With r2SCAN with HSE06 band edges, we obtain for molybdenum disilicide deposited on silicon(100), with segregated Zn (remark: this method failed its lab check) an electron barrier of 0.64 eV and a hole barrier of 0.48 eV.
With r2SCAN with hybrid band edges, we obtain for a-Ge<sub>2</sub>Sm<sub>2</sub>O<sub>7</sub> in contact with gallium nitride (remark: a learned potential made the glass; this method failed a lab check: barrier for electrons; 4f levels left out) an electron barrier of 1.60 eV.
With r2SCAN with hybrid band edges, we obtain for a-Sr<sub>0.6</sub>Si<sub>0.4</sub>O<sub>1.4</sub> in contact with 4H-SiC (remark: a learned potential made the glass; this method failed a lab check: barrier for electrons) an electron barrier of 1.468 eV.
Calculations on amorphous Si0.8Hf0.2O1.22N0.52 on GaN with r2SCAN with hybrid band edges (remark: a learned potential made the glass; this method failed a lab check: barrier for electrons) yield an electron barrier of 2.654 eV.
With r2SCAN with HSE06 band edges, we obtain for ErSb on AlAs(001) (remark: this method failed a lab check: a barrier's change between two contacts on one III–V crystal; this method failed a lab check: a barrier's change between two nitrides or other such compounds on Si or Ge; 4f levels left out) an electron barrier of 0.48 eV and a hole barrier of 1.51 eV.
With r2SCAN+rVV10 with HSE06 band edges, we obtain for an aluminum diboride (10-11) [P6/mmm]/zirconium oxysulfide (110) [P2<sub>1</sub>3] Schottky contact (remark: this method failed a lab check: a barrier's change between two metals on one substrate) an electron barrier of 0.77 eV and a hole barrier of 2.71 eV.
Calculations on a technetium(10-11) [P6<sub>3</sub>/mmc]/yttrium fluoride (010) [Pnma] Schottky contact with r2SCAN+rVV10 with HSE06 band edges (remark: this method failed a lab check: a barrier's change between two metals on one substrate) yield an electron barrier of 3.43 eV and a hole barrier of 6.88 eV.
With r2SCAN with HSE06 band edges, we obtain for hafnium deposited on indium arsenide (100) (remark: this method failed a lab check: a barrier's change between two contacts on one III–V crystal; this method failed a lab check: a barrier's change between two nitrides or other such compounds on Si or Ge) an electron barrier of -0.45 eV and a hole barrier of 0.70 eV.
Calculations on a thulium(0001) [P6<sub>3</sub>/mmc]/MgPSe<sub>3</sub>(0001) [R-3] Schottky contact with r2SCAN+rVV10 with HSE06 band edges (remark: this method failed a lab check: a barrier's change between two metals on one substrate; 4f levels left out) yield an electron barrier of 1.59 eV and a hole barrier of 1.42 eV.
Calculations on Ni2B on 6H-SiC(000-1) with r2SCAN with HSE06 band edges (remark: this method failed its lab check) yield an electron barrier of 1.41 eV and a hole barrier of 1.50 eV.
Calculations on a-Hf<sub>0.7</sub>B<sub>0.3</sub>O<sub>1.59</sub>N<sub>0.18</sub> in contact with 4H-SiC with r2SCAN with hybrid band edges (remark: a learned potential made the glass; this method failed a lab check: barrier for electrons) yield an electron barrier of 0.871 eV.
Calculations on a tantalum dioxide (110) [P4<sub>2</sub>/mnm]/lanthanum oxide (01-11) [P-3m1] Schottky contact with r2SCAN+rVV10 with HSE06 band edges (remark: this method failed a lab check: a barrier's change between two metals on one substrate) yield an electron barrier of 1.41 eV and a hole barrier of 3.87 eV.
Calculations on PtSn deposited on beryllium telluride (110) with r2SCAN with HSE06 band edges (remark: this method failed its lab check) yield an electron barrier of 2.05 eV and a hole barrier of 0.36 eV.
With r2SCAN+rVV10 with HSE06 band edges, we obtain for a tungsten disilicide (001) [I4/mmm]/CdZnTe<sub>2</sub>(001) [P-4m2] [zincblende (100)] Schottky contact (remark: this method failed a lab check: a barrier's change between two metals on one substrate) an electron barrier of 0.69 eV and a hole barrier of 0.84 eV.
Calculations on nickel monosilicide deposited on silicon(100), with segregated Hf with r2SCAN with HSE06 band edges (remark: this method failed its lab check) yield an electron barrier of 0.45 eV and a hole barrier of 0.67 eV.
With r2SCAN with hybrid band edges, we obtain for a-Ti<sub>0.8</sub>Nb<sub>0.2</sub>O<sub>2.1</sub> in contact with gallium nitride (remark: a learned potential made the glass; this method failed a lab check: barrier for electrons) an electron barrier of 0.697 eV.